Calculated properties

HSE predicts that a Si vacancy (V_Si) near the interface of an a-SiO₂ film on a-InGaZnO₄ (1.8 Å into the amorphous SiO2 from interface 1) (remark: one site in one model; includes a wider rearrangement of the stack; this method missed its lab check) has an E(+2/+1) − EV, with EV of amorphous InGaZnO₄ of 1.09 eV and an E(+1/0) − EV, with EV of amorphous InGaZnO₄ of 1.64 eV.